Calculated properties

According to r2SCAN+rVV10, the reaction NH3(g) + C2H5* → NH2* + C2H6(g) (exchange with a surface group; the molecule's H atom bonds to the surface group's C atom, and the rest of the molecule stays on the surface) at a surface In atom on otherwise unpassivated InN(10-10) surface (H bonded to a neighbouring N, A = 1.61 nm² per cell) has a d(H–C) at the TS (bond formed) of 1.33 angstrom, a transition-state interatomic distance of the N–H bond broken in the reaction of 1.48 angstrom, a transition-state interatomic distance of the In–C bond broken in the reaction of 2.44 angstrom and a lower bound on the imaginary frequency of the transition state of 1182 cm-1. According to r2SCAN+rVV10, the reaction Si-O-H* + LaCp3 → Si-O-La(C5H5)2* + CpH (next cycle's ligand exchange; following O-H* + SiCl4 → O-SiCl3* + HCl and then O-SiCl3* + H2O → O-SiCl2(OH)* + HCl and then O-SiCl2(OH)* + H2O → O-SiCl(OH)2* + HCl and then O-SiCl(OH)2* + H2O → O-Si(OH)3* + HCl; the grafted Si is bonded to one O of the surface) on α-cristobalite SiO2(101) with 4.9 single silanols per nm² (1.63 nm² cell) has a TS bond length of the new H-C bond of 1.32 angstrom, a TS bond length of the new La-O bond of 2.36 angstrom, a saddle-point distance R(O···H) of the bond broken in the reaction of 1.33 angstrom, a La-C distance at the transition state (a bond that the reaction breaks, shortest of 5) of 2.97 Å, a La-C distance at the transition state (a bond that the reaction breaks, longest of 5) of 3.06 Å and a lower bound on the imaginary frequency of the transition state of 965 cm-1. At the r2SCAN+rVV10 level, the reaction O-H* + (O)2GaMe* → (O)3Ga* + CH4 (later ligand exchange; following O-H* + GaMe3 → O-GaMe2* + CH4 and then O-H* + O-GaMe2* → (O)2GaMe* + CH4; the grafted Ga is bonded to three O of the surface) on hydroxylated m-HfO2(001) slab carrying 7.6 bridging OH groups per square nanometre (simulation cell of area 1.06 nm²) shows a TS bond length of the new H-C bond of 1.34 angstrom, a TS bond length of the new Ga-O bond of 1.96 angstrom, a saddle-point distance R(O···H) of the bond broken in the reaction of 1.37 angstrom, a saddle-point distance R(Ga···C) of the bond broken in the reaction of 2.17 angstrom and a lower bound on the imaginary frequency of the transition state of 1354 cm-1. At the r2SCAN+rVV10 level, the reaction N-Zr(C5H5)(NH2)2* + NH3 → N-Zr(NH2)3* + CpH (co-reactant's ligand exchange; following N-H* + ZrCp(NMe2)3 → N-Zr(C5H5)(NMe2)2* + HNMe2 and then N-Zr(C5H5)(NMe2)2* + NH3 → N-Zr(C5H5)(NH2)(NMe2)* + HNMe2 and then N-Zr(C5H5)(NH2)(NMe2)* + NH3 → N-Zr(C5H5)(NH2)2* + HNMe2; the grafted Zr is bonded to one NH of the surface) on (0001) face of β-Si3N4 bearing 6.0 NH2 and 6.0 NH per 100 Å² (simulation cell of area 1.50 nm²) shows a TS bond length of the new H-C bond of 1.24 angstrom, a TS bond length of the new Zr-N bond of 2.17 angstrom, a saddle-point distance R(N···H) of the bond broken in the reaction of 1.60 angstrom, a Zr-C distance at the transition state (a bond that the reaction breaks, shortest of 5) of 2.79 Å, a Zr-C distance at the transition state (a bond that the reaction breaks, longest of 5) of 3.80 Å and a lower bound on the imaginary frequency of the transition state of 497 cm-1.